DFT results

Compound & Space group & Method & Remark & Conduction-band effective mass [m₀] \\
\hline
Hg$_{3}$MgSeTe$_{3}$ & R3m, no. 160 & HLE17 & doubtful: the gap is so narrow that the bands may be inverted & 0.03 \\